{"formula": "orthorhombic Ta2WMoSi8", "sg": "Cmm2, #35", "case": "substitutional niobium on the tantalum site (site 1 of 2), 25% Nb doping", "xc": "LDA", "density of states within about 0.4 eV of the Fermi energy [states/eV per atom]": 0.252}